Simulation summary

ferroelectric orthorhombic HfO₂, hydrogen–scandium complex (Hᵢ–Sc_Hf), lowest-energy configuration for each charge state / HSE06 (remark: not checked against measurements) / ε(0/-2) − E_VBM at ΔV/V = -1.5% (hydrostatic): 4.321 eV / ε(0/-2) − E_VBM at ΔV/V = +1.5% (hydrostatic): 4.262 eV / (0/-2) charge transition level above the VBM at -2% biaxial strain in the (001) plane: 4.265 eV / (0/-2) charge transition level above the VBM at +2% biaxial strain in the (001) plane: 4.273 eV / defect level E(0/-2) − Ev, uniaxially stressed along [100] to -1% strain: 4.259 eV / defect level E(0/-2) − Ev, uniaxially stressed along [100] to +1% strain: 4.315 eV
cubic Sc₂O₃, vacancy–zirconium complex (Va_O–Zr_Sc), lowest-energy configuration for each charge state / HSE06 (remark: the supercell may bias an open shell's anisotropy; its two charges lie on unlike sites or axes; not checked against measurements) / ε(+1/0) − E_VBM at ΔV/V = -1.5% (hydrostatic): 4.888 eV / ε(+1/0) − E_VBM at ΔV/V = +1.5% (hydrostatic): 4.878 eV / ε(+1/0) − E_VBM at -2% (001) biaxial strain, lowest-energy orientation: 4.805 eV / ε(+1/0) − E_VBM at +2% (001) biaxial strain, lowest-energy orientation: 4.790 eV / Fermi level above EV at which the stable charge state changes between +1 and 0, for the lowest-energy defect orientation at -1% strain under uniaxial stress along [110]: 4.863 eV / Fermi level above EV at which the stable charge state changes between +1 and 0, for the lowest-energy defect orientation at +1% strain under uniaxial stress along [110]: 4.853 eV
diamond cubic Si, vacancy–antimony complex (Va_Si–Sb_Si), lowest-energy configuration for each charge state / HSE06 (remark: the spin is unsure) / ε(+1/0) − E_VBM at ΔV/V = -1.5% (hydrostatic): 0.187 eV / ε(+1/0) − E_VBM at ΔV/V = +1.5% (hydrostatic): 0.231 eV / ε(+1/0) − E_VBM at +2% (001) biaxial strain, lowest-energy orientation: 0.091 eV / Fermi level above EV at which the stable charge state changes between +1 and 0, for the lowest-energy defect orientation at -1% strain under uniaxial stress along [110]: 0.099 eV / Fermi level above EV at which the stable charge state changes between +1 and 0, for the lowest-energy defect orientation at +1% strain under uniaxial stress along [110]: 0.194 eV
theta-Al₂O₃, silicon–hafnium complex (Si_Al–Hf_Al), lowest-energy configuration for each charge state / HSE06 (remark: the supercell may bias an open shell's anisotropy; not checked against measurements) / ε(0/-1) − E_VBM at ΔV/V = -1.5% (hydrostatic): 6.085 eV / ε(0/-1) − E_VBM at ΔV/V = +1.5% (hydrostatic): 6.059 eV / (0/-1) charge transition level above the VBM at -2% biaxial strain in the (001) plane: 6.120 eV / (0/-1) charge transition level above the VBM at +2% biaxial strain in the (001) plane: 6.013 eV / defect level E(0/-1) − Ev, uniaxially stressed along [100] to -1% strain: 6.096 eV / defect level E(0/-1) − Ev, uniaxially stressed along [100] to +1% strain: 6.051 eV
diamond-cubic Ge (Fd-3m, cubic), vacancy–vacancy complex (Va_Ge–Va_Ge), lowest-energy configuration for each charge state / HSE06 (remark: the spin is unsure) / ε(-2/-3) − E_VBM at ΔV/V = -1.5% (hydrostatic): 0.632 eV / ε(-2/-3) − E_VBM at ΔV/V = +1.5% (hydrostatic): 0.621 eV / ε(-2/-3) − E_VBM at -2% (001) biaxial strain, lowest-energy orientation: 0.449 eV / ε(-2/-3) − E_VBM at +2% (001) biaxial strain, lowest-energy orientation: 0.391 eV / Fermi level above EV at which the stable charge state changes between -2 and -3, for the lowest-energy defect orientation at -1% strain under uniaxial stress along [110]: 0.517 eV / Fermi level above EV at which the stable charge state changes between -2 and -3, for the lowest-energy defect orientation at +1% strain under uniaxial stress along [110]: 0.576 eV
zinc-blende GaP (F-43m), Pd on Ga's site, in its lowest form at each charge / HSE06 (remark: the spin is unsure; not checked against measurements) / ε(-1/-2) − E_VBM at ΔV/V = -1.5% (hydrostatic): 1.431 eV / ε(-1/-2) − E_VBM at ΔV/V = +1.5% (hydrostatic): 1.416 eV / ε(-1/-2) − E_VBM at -2% (001) biaxial strain, lowest-energy orientation: 1.397 eV / ε(-1/-2) − E_VBM at +2% (001) biaxial strain, lowest-energy orientation: 1.209 eV / Fermi level above EV at which the stable charge state changes between -1 and -2, for the lowest-energy defect orientation at -1% strain under uniaxial stress along [110]: 1.346 eV / Fermi level above EV at which the stable charge state changes between -1 and -2, for the lowest-energy defect orientation at +1% strain under uniaxial stress along [110]: 1.411 eV
HfZrO4 (Pc), Y on Zr's site next to Y on Zr's site, an ordered alloy, in its lowest form at each charge / HSE06 (remark: the pair may not be bound; its two charges lie on unlike sites or axes; not checked against measurements) / ε(0/-2) − E_VBM at ΔV/V = -1.5% (hydrostatic): 1.022 eV / ε(0/-2) − E_VBM at ΔV/V = +1.5% (hydrostatic): 1.075 eV / (0/-2) charge transition level above the VBM at -2% biaxial strain in the (001) plane: 1.009 eV / (0/-2) charge transition level above the VBM at +2% biaxial strain in the (001) plane: 1.091 eV / defect level E(0/-2) − Ev, uniaxially stressed along [100] to -1% strain: 1.057 eV / defect level E(0/-2) − Ev, uniaxially stressed along [100] to +1% strain: 1.040 eV
wurtzite AlN, germanium–germanium complex (Ge_Al–Ge_Al), lowest-energy configuration for each charge state / HSE06 (remark: the pair may not be bound; not checked against measurements) / ε(+2/0) − E_VBM at ΔV/V = -1.5% (hydrostatic): 4.218 eV / ε(+2/0) − E_VBM at ΔV/V = +1.5% (hydrostatic): 4.077 eV / (+2/0) charge transition level above the VBM at -2% biaxial strain in the (001) plane: 4.327 eV / (+2/0) charge transition level above the VBM at +2% biaxial strain in the (001) plane: 3.938 eV / Fermi level above EV at which the stable charge state changes between +2 and 0, for the lowest-energy defect orientation at -1% strain under uniaxial stress along [100]: 4.181 eV / Fermi level above EV at which the stable charge state changes between +2 and 0, for the lowest-energy defect orientation at +1% strain under uniaxial stress along [100]: 4.108 eV
MgO (Fm-3m), B on Mg's site next to Na on Mg's site, in its lowest form at each charge / HSE06 (remark: the supercell may bias an open shell's anisotropy; not checked against measurements) / ε(0/-1) − E_VBM at ΔV/V = -1.5% (hydrostatic): 6.336 eV / ε(0/-1) − E_VBM at ΔV/V = +1.5% (hydrostatic): 6.321 eV / ε(0/-1) − E_VBM at -2% (001) biaxial strain, lowest-energy orientation: 6.313 eV / Fermi level above EV at which the stable charge state changes between 0 and -1, for the lowest-energy defect orientation at -1% strain under uniaxial stress along [110]: 6.298 eV / Fermi level above EV at which the stable charge state changes between 0 and -1, for the lowest-energy defect orientation at +1% strain under uniaxial stress along [110]: 6.270 eV
cubic Y₂O₃ (Ia-3, cubic), iron-on-yttrium substitution, lowest-energy configuration for each charge state / HSE06 (remark: the supercell may bias an open shell's anisotropy; not checked against measurements) / ε(0/-1) − E_VBM at ΔV/V = -1.5% (hydrostatic): 3.440 eV / ε(0/-1) − E_VBM at ΔV/V = +1.5% (hydrostatic): 3.234 eV / ε(0/-1) − E_VBM at -2% (001) biaxial strain, lowest-energy orientation: 3.411 eV / ε(0/-1) − E_VBM at +2% (001) biaxial strain, lowest-energy orientation: 3.107 eV / Fermi level above EV at which the stable charge state changes between 0 and -1, for the lowest-energy defect orientation at -1% strain under uniaxial stress along [110]: 3.356 eV / Fermi level above EV at which the stable charge state changes between 0 and -1, for the lowest-energy defect orientation at +1% strain under uniaxial stress along [110]: 3.295 eV
β-Si₃N₄, silicon–magnesium complex (Si_N–Mg_Si), lowest-energy configuration for each charge state / HSE06 (remark: its two charges lie on unlike sites or axes; not checked against measurements) / ε(+3/+1) − E_VBM at ΔV/V = -1.5% (hydrostatic): 2.203 eV / ε(+3/+1) − E_VBM at ΔV/V = +1.5% (hydrostatic): 2.171 eV / (+3/+1) charge transition level above the VBM at -2% biaxial strain in the (001) plane: 2.146 eV / (+3/+1) charge transition level above the VBM at +2% biaxial strain in the (001) plane: 2.212 eV / Fermi level above EV at which the stable charge state changes between +3 and +1, for the lowest-energy defect orientation at -1% strain under uniaxial stress along [100]: 2.207 eV / Fermi level above EV at which the stable charge state changes between +3 and +1, for the lowest-energy defect orientation at +1% strain under uniaxial stress along [100]: 2.193 eV
beta-Ga2O3 (C2/m), Li on Ga's site next to Zr on Ga's site, in its lowest form at each charge / HSE06 (remark: the supercell may bias an open shell's anisotropy; its two charges lie on unlike sites or axes; not checked against measurements) / ε(0/-1) − E_VBM at ΔV/V = -1.5% (hydrostatic): 1.230 eV / ε(0/-1) − E_VBM at ΔV/V = +1.5% (hydrostatic): 1.150 eV / (0/-1) charge transition level above the VBM at -2% biaxial strain in the (001) plane: 1.117 eV / (0/-1) charge transition level above the VBM at +2% biaxial strain in the (001) plane: 1.167 eV / defect level E(0/-1) − Ev, uniaxially stressed along [100] to -1% strain: 1.168 eV / defect level E(0/-1) − Ev, uniaxially stressed along [100] to +1% strain: 1.208 eV
cubic diamond (C), vacancy–tin complex (Va_C–Sn_C), lowest-energy configuration for each charge state / HSE06 / ε(-1/-2) − E_VBM at ΔV/V = -1.5% (hydrostatic): 3.156 eV / ε(-1/-2) − E_VBM at ΔV/V = +1.5% (hydrostatic): 3.100 eV / ε(-1/-2) − E_VBM at -2% (001) biaxial strain, lowest-energy orientation: 3.119 eV / ε(-1/-2) − E_VBM at +2% (001) biaxial strain, lowest-energy orientation: 2.861 eV / Fermi level above EV at which the stable charge state changes between -1 and -2, for the lowest-energy defect orientation at -1% strain under uniaxial stress along [110]: 3.092 eV / Fermi level above EV at which the stable charge state changes between -1 and -2, for the lowest-energy defect orientation at +1% strain under uniaxial stress along [110]: 3.075 eV
rutile GeO₂, iridium-on-germanium substitution, lowest-energy configuration for each charge state / HSE06 (remark: the supercell may bias an open shell's anisotropy; not checked against measurements) / ε(+1/0) − E_VBM at ΔV/V = -1.5% (hydrostatic): 1.457 eV / ε(+1/0) − E_VBM at ΔV/V = +1.5% (hydrostatic): 1.451 eV / (+1/0) charge transition level above the VBM at -2% biaxial strain in the (001) plane: 1.464 eV / (+1/0) charge transition level above the VBM at +2% biaxial strain in the (001) plane: 1.492 eV / defect level E(+1/0) − Ev, uniaxially stressed along [100] to -1% strain: 1.457 eV / defect level E(+1/0) − Ev, uniaxially stressed along [100] to +1% strain: 1.461 eV
4H-SiC (P63mc), Sc on Si's site next to interstitial F, in its lowest form at each charge / HSE06 (remark: not checked against measurements) / ε(0/-2) − E_VBM at ΔV/V = -1.5% (hydrostatic): 1.591 eV / ε(0/-2) − E_VBM at ΔV/V = +1.5% (hydrostatic): 1.628 eV / (0/-2) charge transition level above the VBM at -2% biaxial strain in the (001) plane: 1.650 eV / (0/-2) charge transition level above the VBM at +2% biaxial strain in the (001) plane: 1.392 eV / Fermi level above EV at which the stable charge state changes between 0 and -2, for the lowest-energy defect orientation at -1% strain under uniaxial stress along [100]: 1.556 eV / Fermi level above EV at which the stable charge state changes between 0 and -2, for the lowest-energy defect orientation at +1% strain under uniaxial stress along [100]: 1.529 eV
zinc blende ZnSe, vacant zinc site, lowest-energy configuration for each charge state / HSE06 (remark: not checked against measurements) / ε(-1/-2) − E_VBM at ΔV/V = -1.5% (hydrostatic): 0.671 eV